DFT results

Compound & Case & Method & Remark & Log10 of the uptake rate on Ru(0001) over that on Si3N4 (150 °C) & Log10 of the uptake rate on Ru(0001) over that on Si3N4 (250 °C) & Log10 of the uptake rate on Ru(0001) over that on Si3N4 (350 °C) \\
\hline
bare Ru(0001) versus amorphous Si3N4 with 4.3 NH2 and 4.3 NH per nm² & initial uptake of bis(ethylcyclopentadienyl)ruthenium after the inhibitor diethyl disulfide (100 Pa; a layer with a one-molecule gap in each cell wherever it stays), precursor at 10 Pa & transition-state theory on rev-vdW-DF2//r2SCAN+rVV10 (no better than guessing on published processes) & this method missed its lab check on sticking probabilities; first steps on ideal surfaces, not a film's selectivity; one patch of a glass that a learned potential made; the slab has a lower form; this approach missed its lab check on selectivity; uptake on Ru(0001) is rough; uptake on Si3N4 is rough & 24.3 & 20.7 & 18.0 \\